First-principles data

compound & space group & system & theory & remark & result \\
\hline
ZrNbP & Pnma & r2SCAN structure, axes b < a < c & HSE06 hybrid DFT & - & ballistic conductance per unit area across the (001) plane 0.375 ×10¹⁵ S/m²; ballistic conductance per unit area across the (100) plane 0.388 ×10¹⁵ S/m²; ballistic conductance per unit area across the (010) plane 0.318 ×10¹⁵ S/m²; ballistic conductance per unit area across the (110) plane 0.337 ×10¹⁵ S/m²; ballistic conductance per unit area across the (101) plane 0.385 ×10¹⁵ S/m²; ballistic conductance per unit area across the (011) plane 0.327 ×10¹⁵ S/m² \\
low-density amorphous InGaZnO4 (5.53 g/cm³) & - & O atom (bonded to 3 In and 1 Zn; 2.66 Å from the defect) at an O vacancy (charge 0; the missing O was bonded to 3 In and 1 Zn; nearest metals In at 1.7 Å, Zn at 2.0 Å, In at 2.5 Å, In at 2.9 Å and In at 2.9 Å) & r2SCAN meta-GGA & such values missed their lab check; a learned potential made the glass & ¹⁷O quadrupole coupling constant (C_Q) -3.38 MHz; EFG tensor asymmetry 0.85 \\
Mo(110) with a (2×1) array of threefold-coordinated O adatoms at a coverage of 0.5 ML & - & (dimethylamino)trimethylsilane adsorbed, 1.12 nm² cell & transition-state theory on r²SCAN+rVV10 & not checked against measurements & Arrhenius desorption activation energy of the intact molecule at 250 °C 0.81 eV; log10 of the pre-exponential for desorption of the adsorbed molecule without reaction, in s⁻¹, at 250 °C 19.1; log10(k_des/s⁻¹) for molecular desorption at 150 °C 9.4; log10(k_des/s⁻¹) for molecular desorption at 250 °C 11.3; log10(k_des/s⁻¹) for molecular desorption at 350 °C 12.5 \\
Cu & Fm-3m & Mn_Cu-H_i pair, 108-site supercell, 3.13 Å apart, sharing 3 host neighbours, H beside 6 Cu & r2SCAN meta-GGA & - & Mn site moment, m(Mn) 3.95 μB; H site moment, m(H) 0.00 μB \\
SiH2I adsorbed on Ni/Si-terminated NiSi(111) precovered with 1.9 (Cp) per nm² & - & 1.54 nm² cell & r²SCAN+rVV10//rev-vdW-DF2 & the same calculation in rev-vdW-DF2 missed its lab check on clean surfaces; the clean surface's cell may differ in width & change in adsorbate binding energy from the clean surface (positive = weakened, negative = strengthened) -0.08 eV \\
twofold-coordinated N with a dangling bond (bonded to two Si) near Si3N4/Al0.25Ga0.75N interfaces on polar Al0.25Ga0.75N faces & - & 2.7 Å into the amorphous Si3N4 from interface 1, the metal face, (0001), of Al0.25Ga0.75N against Si3N4, total charge 0, reaction: N• + H2 → N-H + H & RPBE & one path at one site in one model; the released atom ends up bonded, not free; not checked against measurements & energy of the initial state with respect to the neutral dangling bond plus free H2 0.95 eV; apparent reaction barrier measured from the isolated neutral dangling bond and gaseous H2 1.14 eV; energy of the final state with respect to the neutral dangling bond plus free H2 -0.36 eV; reaction energy from isolated reactants to isolated products 0.16 eV \\
clean GaAs(110) & - & Cl atom (in Cl3Si; bonded to Si; one of 3 alike) of reacted SiCl4 (split into Cl3Si (on As) and Cl (on Ga)), coverage 0.74 per nm² & HSE06 ΔSCF on r²SCAN+rVV10 geometries & not checked against measurements; other products may be lower & Cl 2p3/2 binding energy minus that of Cl bonded to Si in gaseous SiCl4 -1.73 eV \\
alpha-quartz SiO2 & P3221 & interstitial Si, charge +1, spin 1/2, about C1 symmetry, nucleus: O with 2 Si at 1.60 to 1.64 Å, 2.78 Å from the atom with the most spin & PBEsol on HSE06 geometries & the state is in doubt & ¹⁷O A_iso -33.3 MHz; anisotropic ¹⁷O hyperfine coupling constant b (A∥ = a + 2b) -7.41 MHz; ¹⁷O quadrupole coupling constant -5.03 MHz; N↑ − N↓ in the atom's Voronoi cell 0.068 electrons \\